Calculations on a Si dangling bond (backed by three O) with added NH2 near the interface of SiO2 on the polar faces of 4H-SiC (4.6 Å into the amorphous SiO2 from interface 1, the Si face, (0001), of 4H-SiC against SiO2) with HISS (remark: one site in one model; shallow levels aren't counted; a lower structure may be missing) yield an energetically favoured defect charge q throughout the energy gap of 4H-SiC of 0.00 e.
Calculations on gaseous SbPhCl2 (name: dichloro(phenyl)antimony) with B2GP-PLYP-D3(BJ)//ωB97X-D3(BJ) (remark: not checked against measurements) yield a vertical ionisation energy (VIE) of 9.50 eV, an IP_ad of 8.94 eV, an EA (vertical) of 0.31 eV, an adiabatic EA of 1.68 eV and a vertical detachment energy (VDE) of the anion of 3.21 eV.
With r2SCAN-D4//ωB97X-D3(BJ), we obtain for the gas-phase dissociative ionization e⁻ + MoCl2(NCMe) → MoCl(NCMe) + Cl⁺ + 2 e⁻ (NCMe: acetonitrile) (remark: not checked against measurements; a ground state's spin is unsure) a thermochemical reaction threshold ΔE(0 K) of 17.38 eV.
With r2SCAN on r2SCAN+rVV10 geometries, we obtain for a free-standing (110) film of 2 cation layers cut from polar orthorhombic (Pmn21) HfO2 (indexed on a 3.4 × 5.1 × 3.8 Å cell, bare) (remark: not checked against measurements) a γ_surf (mean of both faces) of 1.39 J/m^2, a relative energy ΔE referenced to monoclinic P21/c bulk of 1133.4 meV per cation, an energy of the parent bulk crystal relative to the bulk monoclinic (P21/c) phase of 125.0 meV per cation and an absolute value of the vacuum-level discontinuity across the film of 0.00 eV.
With PBEsol (partly with r2SCAN force constants) + T-matrix and Boltzmann transport, we obtain for a Si dopant on a Zn site in indium gallium zinc oxide (ZnInGaO4) (R3m, #160) (ordered approximant, +2 charged defect, excl. free-carrier scattering, directional avg.) (remark: the same calculation in r2SCAN missed its lab check on dopants that give free carriers; the defect's scattering is probably a little low; the real, disordered material conducts heat much less well) a κ_L at room temperature with 1 × 10¹⁷ defects/cm³ of 23.2 W/m-K, a k_L (300 K, defect conc. 1e18 cm⁻³) of 23.1 W/m-K, a phonon thermal conductivity at room temperature and a defect density of 1 × 10¹⁹ cm⁻³ of 22.0 W/m-K, a lattice thermal conductivity (LTC) with 1 × 10^20 defects/cm^3 at room temperature of 17.3 W/m-K and a κ_L at room temperature with 1 × 10²¹ defects/cm³ of 9.65 W/m-K.
Calculations on the reaction O-H* + Hf(NMe2)4 → O-Hf(NMe2)3* + HNMe2 (Hf(NMe2)4 = tetrakis(dimethylamido)hafnium) at a full inhibitor layer of aniline (bound by aniline + OH* → C6H6N* + H2O; 4.2 per nm²) on Cu native-oxide surrogate, Cu2O(100) with 5.6 bridging OH per square nanometer (1.43 nm² surface unit cell, gas-phase pressure of 10 Pa) with transition-state theory on HSE06-D3(BJ)//r2SCAN+rVV10 (remark: not checked against measurements; from a constrained structure, not a true saddle; with estimated vibrations) yield a log10 of the first-order rate constant for reaction of the adsorbed species, in s⁻¹, at 250 °C of -36.1.
Calculations on a free-standing (110) film of 3 cation layers cut from polar orthorhombic (Pca21) Hf0.5Zr0.5O2 (polar axis c, Hf and Zr in alternate planes, bare) with one-shot HSE06 on r2SCAN+rVV10 orbitals and geometries (remark: not checked against measurements; it may have no barrier to the lower form; only metastable) yield a γ_surf (mean of both faces) of 1.81 J/m^2 and a relative energy ΔE referenced to monoclinic P21/c bulk of 1453.3 meV per cation.
Calculations on polar orthorhombic (Pca21) ZrO2 with Ba on 3.12% of the cation sites and compensating vacancies on 1.56% of the O sites ((111) film at +1% biaxial strain, one quasi-random Zr31BaO63 cell, uniform polarization reversal with oxygen crossing the cation planes, through Pbcm) with DFT-LDA (remark: the same calculation in r2SCAN+rVV10 missed its lab check; real films switch at far lower fields) yield an E_c,int from the path's maximum slope, forward direction of 17.4 MV/cm and a homogeneous-switching coercive field from the path's steepest slope, backward of 15.7 MV/cm.